Simulation summary

We ran HISS on ordered Cd₀.₂₅Zn₀.₇₅S₀.₂₅Te₀.₇₅ [Amm2, no. 38] and found that its electron band mass is 0.17 mₑ.